Computed values

The (010) surface plane of Cr2Ag2SiS6 in C2/m, no. 12 (5.1 Å slab) was studied in WC (remark: not the ground state; doubtful: it includes the strain energy of another functional's geometry), where its surface energy σ equals 0.84 J/m2. Within HSE, the (11-20) surface plane of Pd2LaSrAs2 in P-3m1, no. 164 (8.6 Å slab) (remark: doubtful: it includes the strain energy of another functional's geometry) is found to have a surface energy σ of 1.11 J/m2. Within HISS, the (10-10) surface plane of Na3Ba3PBi2 in P-62m, no. 189 (14.5 Å slab) (remark: doubtful: it includes the strain energy of another functional's geometry) is found to have a surface energy σ of 0.60 J/m2. Within PET-OMat-S (machine-learned potential), the (101) surface plane of Cu4Pd5 in I4/mmm, no. 139 (13.4 Å slab) is found to have a surface energy σ of 1.53 J/m2. The (100) surface plane of GaMgAs in C2, no. 5 (7.4 Å slab) was studied in r²SCAN, where its surface energy σ equals 0.54 J/m2. Within HSE12s, the (111) surface plane of RuCa2H6 in Fm-3m, no. 225 (16.4 Å slab) (remark: doubtful: it includes the strain energy of another functional's geometry) is found to have a surface energy σ of 0.56 J/m2. The (100) surface plane of Ni2Pt3Co3 in Immm, no. 71 (7.3 Å slab) was studied in HSE (remark: doubtful: it includes the strain energy of another functional's geometry), where its surface energy σ equals 1.91 J/m2. Within GGA-PBEsol, the (100) surface plane of PtCo4Ir2 in Imm2, no. 44 (3.9 Å slab) is found to have a surface energy σ of 2.88 J/m2. Within HISS, the (0001) surface of Mg4PdZn2 in R-3m (7.2 Å film) (remark: doubtful: it includes the strain energy of another functional's geometry) is found to have a surface energy σ of 0.77 J/m2. Within GGA-PBEsol, the (010) surface plane of germanium disulfide in Fdd2, no. 43 (9.4 Å slab) is found to have a surface energy σ of 0.26 J/m2. The (110) surface plane of Ta3HfSi2 in Fmm2, no. 42 (8.8 Å slab) was studied in HISS+SOC (remark: doubtful: it includes the strain energy of another functional's geometry), where its surface energy σ equals 2.76 J/m2. The (11-20) surface plane of calcium zinc oxysulfide in P63mc, no. 186 (9.3 Å slab) was studied in HSE, where its surface energy σ equals 0.75 J/m2. Within PET-OMAD-S (machine-learned potential), the (010) surface of TlHClBr in Cm (12.5 Å film) is found to have a surface energy σ of 0.07 J/m2. Within GGA-PBEsol, the (11-20) surface plane of Nb2CSb in R-3m, no. 166 (8.2 Å slab) is found to have a surface energy σ of 2.14 J/m2. Within r²SCAN, the (10-10) surface plane of FeTaGe in P-62m, no. 189 (10.7 Å slab) (remark: doubtful) is found to have a surface energy σ of 1.90 J/m2. Within r2SCAN+rVV10, the (11-20) surface plane of NbTaCr2C4 in R-3m, no. 166 (4.6 Å slab) (remark: doubtful: it includes the strain energy of another functional's geometry) is found to have a surface energy σ of 3.78 J/m2.